Calculated properties

compound	space group	theory	result
LiFe3C	No. 221	PBE	mean atomic volume 10.7 Å^3/atom
CsTbCdSe3	No. 63	r²SCAN	ΔHf -1.62 eV/atom